Compound	Symmetry	System	Functional	Remark	Result
KWO3	Pm-3m	-	r²SCAN+rVV10	-	computed energy band gap 0.0 eV
Pb3STe2	P-3m1	(10-10) surface, 15.6 Å film	GGA-PBEsol	doubtful: it includes the strain energy of another functional's geometry	surface energy 0.4 J m⁻²
SrAgSeF	P4/nmm	(100) surface, 8.4 Å film	HSE06@PBE	-	ionization energy 4.4 eV
ordered Hf0.5Zr0.5Mo2	F-43m	scandium substituting for zirconium, 1 in 4	GGA-PBEsol	-	lattice parameter a 7.508 Å; mean dopant-site bond length (CN = 16) 3.145 Å; relative change in volume per atom -0.148 %